First-principles data

orthorhombic TaTi3Ge2Si6 [#21], V_Si^{0} defect (14-fold site), 24-atom cell
functional: r2SCAN
mean outward shift of the defect site's first shell of neighbours: -0.030 Å
largest shift of a host atom: 0.106 Å

tetragonal NbTa2 [#139], V_Ta^{0} defect, 27-atom cell
functional: r2SCAN
mean outward shift of the defect site's first shell of neighbours: -0.120 Å
largest shift of a host atom: 0.135 Å

Ca2MgPAs [Cmc21], neutral As-on-P antisite, 30-atom cell
functional: r2SCAN
mean outward shift of the defect site's first shell of neighbours: 0.038 Å
largest shift of a host atom: 0.047 Å

tetragonal CuNiCaSi2 [#119], V_Ca^{0} defect, 25-atom cell
functional: r2SCAN
mean outward shift of the defect site's first shell of neighbours: -0.010 Å
largest shift of a host atom: 0.042 Å

Ta2CuAl5 [P4/mmm], neutral Al vacancy (next to 8 Al and 4 Ta), 32-atom cell
functional: r2SCAN
mean outward shift of the defect site's first shell of neighbours: -0.018 Å
largest shift of a host atom: 0.037 Å

HfRh6Ga [P4/mmm], neutral Rh-on-Hf antisite, 32-atom cell
functional: r2SCAN
mean outward shift of the defect site's first shell of neighbours: -0.059 Å
largest shift of a host atom: 0.068 Å

monoclinic ordered Sn0.25Si0.75 [#6], V_Sn^{0} defect (site 1 of 3), 24-atom cell
functional: r2SCAN
mean outward shift of the defect site's first shell of neighbours: -0.763 Å
largest shift of a host atom: 2.473 Å

HfMoCr4 [F-43m], neutral Cr vacancy, 24-atom cell
functional: r2SCAN
mean outward shift of the defect site's first shell of neighbours: -0.040 Å
largest shift of a host atom: 0.053 Å